First-principles data

CaSrNb₂O₆ (calcium strontium niobium oxide) (P4/mmm, #123)
functional: PBEsol
mass density: 5.315 g cm⁻³
nearest-neighbor distance averaged over all atoms: 2.159 Å
length of lattice vector a: 4.000 Å
c lattice constant: 7.998 Å
average distance from the Nb site to its 6 nearest neighbors: 2.000 Å

SrAl2SnO6 (P4/mmm)
functional: r2SCAN
mass density: 5.791 g cm⁻³
nearest-neighbor distance averaged over all atoms: 1.987 Å
length of lattice vector a: 3.736 Å
c lattice constant: 7.320 Å
average distance from the Sn site to its 12 nearest neighbors: 2.532 Å

Ta₃Cr₃N₄ (tantalum chromium nitride) (P4mm, #99)
functional: PBEsol
remark: doubtful
mass density: 12.11 g cm⁻³
nearest-neighbor distance averaged over all atoms: 2.042 Å
length of lattice vector a: 2.969 Å
c lattice constant: 11.75 Å
avg. 1NN shell distance (Cr site): 2.064 Å

Au-Co-Sn compound Au₂CoSn (P6̄m2, #187)
functional: PBEsol
remark: not the ground state
mass density: 12.26 g cm⁻³
nearest-neighbor distance averaged over all atoms: 2.645 Å
length of lattice vector a: 3.795 Å
c lattice constant: 6.204 Å
average distance from the Co site to its 6 nearest neighbors: 2.603 Å

TaCrN2 (P3m1), spins alternating (10-10) planes
functional: PBEsol
mass density: 9.665 g cm⁻³
nearest-neighbor distance averaged over all atoms: 1.946 Å

Ni4GeSi3 (R3)
functional: PBEsol
mass density: 7.045 g cm⁻³
nearest-neighbor distance averaged over all atoms: 2.361 Å
length of lattice vector a: 6.363 Å
c lattice constant: 7.899 Å
average distance from the Ni site to its 13 nearest neighbors: 2.588 Å

Y₂ScBN₄ (Pmm2, #25)
functional: PBE
mass density: 4.290 g cm⁻³
nearest-neighbor distance averaged over all atoms: 1.946 Å
length of lattice vector a: 3.656 Å
b-axis length: 4.849 Å
c lattice constant: 6.322 Å
average distance from the B site to its 3 nearest neighbors: 1.873 Å

YAl₂N₃ (yttrium aluminum nitride) (P3̄m1, #164)
functional: PBEsol
mass density: 4.980 g cm⁻³
nearest-neighbor distance averaged over all atoms: 2.138 Å
length of lattice vector a: 3.081 Å
c lattice constant: 7.497 Å
average distance from the Al site to its 6 nearest neighbors: 2.110 Å